First-principles data

We ran HSE on CuGaO2 (space group Pna21) and found that its energy of formation is -1.30 eV per atom.
We ran GGA-PBEsol on Ca$_{2}$Y$_{3}$Ge$_{3}$ (space group P6$_{3}$/mcm) and found that its volume is 25.0 Å³ per atom.
When the (331) TaVMo$_{4}$ surface (space group Cmmm) is calculated with r²SCAN, the work function is 3.99 eV.
We ran G₀W₀@r2SCAN on ilmenite-type ZnTiO$_{3}$ (start: r²SCAN) and found that its least direct gap by G0W0 from r2SCAN is 5.14 eV and its excess of the least direct gap over the band gap by G0W0 from r2SCAN is 0.02 eV. As measured, it has a band gap of 3.1 eV.
When Li3Sr2CuSi2O8 (space group P21212) is calculated with r²SCAN, the calculated band gap is 2.28 eV.
We ran r2SCAN+rVV10 on GaAl$_{4}$S$_{8}$ (space group F$\bar{4}$3m) and found that its mean surface energy of the equilibrium shape is 0.33 J/m², its flatness of the equilibrium shape is 1, its elongation of the equilibrium shape is 1 and its formation energy of a 5 nm particle is -1.003 eV per atom.
We ran r2SCAN+rVV10 on Ti$_{4}$C$_{2}$Bi$_{3}$ (space group Immm) and found that its largest atomic moment is 0.37 μB, its magnetisation is 0.00 T, its size of the spin polarisation at Fermi level is 0.00 % and its lead of parallel spins over the best other order is -21 meV per magnetic atom.
We ran r²SCAN on Sr$_{21}$B$_{6}$N$_{20}$ (space group P1) and found that its volume is 18.3 Å³ per atom.
When Ag$_{4}$Cd$_{2}$Al$_{3}$ (space group P6$_{3}$/mmc) is calculated with r²SCAN, the energy of formation is -0.03 eV per atom.
When Ti$_{2}$GeSi (space group Pmn2$_{1}$) is calculated with r²SCAN, the volume is 15.3 Å³ per atom.
When BaRu$_{2}$Ga$_{9}$ (space group P6/mmm) is calculated with r²SCAN, the bulk modulus is 81 GPa.
We ran HSE06 with spin-orbit coupling where it matters, over all directions on Mg$_{2}$ZnO$_{3}$ (space group Immm) and found that its mean electron mass is 0.33 electron masses.
We ran r²SCAN on NdMg$_{5}$Ni (space group Cmcm) and found that its energy of formation is -0.13 eV per atom.
When the (001) PrRhSi surface (space group P4/nmm) is calculated with r²SCAN, the work function is 2.54 eV.
When Y2AgSi3 (space group P6/mmm) is calculated with r²SCAN, the volume is 19.9 Å³ per atom.
When the (10-1) surface of Bi3Sb2Te2 (space group C2/m) is calculated with r2SCAN+rVV10, the surface energy is 0.30 J/m².
When the (110) Gd$_{3}$ZrO$_{5}$N surface (space group Cmc2$_{1}$) is calculated with r²SCAN, the surface energy is 0.96 J/m².
When the (0001) Zr$_{5}$Mo$_{2}$Si$_{2}$C$_{6}$ surface (space group P6$_{3}$/mmc) is calculated with r²SCAN, the surface energy is 1.49 J/m².
When the (001) Ti$_{3}$C$_{2}$N surface (space group P4/nmm) is calculated with r²SCAN, the surface energy is 1.24 J/m².
When Rb$_{2}$Lu$_{2}$Ti$_{3}$O$_{10}$ (space group Pc) is calculated with r²SCAN, the shear modulus is 47 GPa and the Young's modulus is 119 GPa.
We ran r²SCAN on the (100) NbMo$_{7}$ surface (space group P4/mmm) (remark: on the NbMo3 side of (100), next to Mo and Nb) and found that its energy of H2O's fragments side by side in r2SCAN is -2.40 eV.
When Y$_{7}$AlW$_{8}$O$_{32}$ (space group P1) is calculated with r2SCAN+U (remark: the magnetic order is undecided), the largest atomic moment is 0.44 μB, the magnetisation is 0.15 T and the lead of parallel spins over the best other order is 0.3 meV per magnetic atom.
We ran r²SCAN on PbTcO$_{3}$ (space group I4/mcm) and found that its energy of formation is -1.50 eV per atom.
When Ti2Mo5Bi2 (space group I4/mmm) is calculated with rev-vdW-DF2, the calculated band gap is 0.00 eV.
We ran HSE on GaAlS$_{3}$ (space group P3c1) and found that its calculated band gap is 3.22 eV.
When the (0001) KTiIO$_{6}$ surface (space group P312) is calculated with r2SCAN+rVV10, the semilocal ionisation energy is 5.64 eV and the semilocal electron affinity is 3.06 eV.
We ran r2SCAN+rVV10 on Bi2V2WMoO14 (space group P-1) and found that its bulk modulus is 67 GPa.
When LiSc2Te4 (space group Fd-3m) is calculated with r2SCAN+rVV10, the density is 4.80 g/cm³, the energy above competing phases is 92 meV/atom, the cohesive energy is 4.07 eV/atom and the states at Fermi level is 0.40 per eV per atom.
We ran r²SCAN on the (10$\bar{1}$6) HfTiN$_{2}$ surface (space group P6$_{3}$/mmc) and found that its surface energy is 2.07 J/m².
When pyrite-type RhSe$_{2}$ is calculated with r²SCAN, the shear modulus is 56 GPa and the Young's modulus is 146 GPa.
When V$_{2}$W$_{3}$Sn (space group I4/mmm) is calculated with r²SCAN, the largest atomic moment is 0.53 μB, the magnetisation is 0.00 T, the size of the spin polarisation at Fermi level is 0.00 % and the lead of parallel spins over the best other order is -4 meV per magnetic atom.
When GdGeBO$_{5}$ (space group P2$_{1}$/c) is calculated with an estimate of Ce³⁺'s light (r2SCAN+U ΔSCF and a learned potential's force constants, scaled to measurement), the estimated energy of Ce³⁺'s 5d-4f emission is 3.47 eV.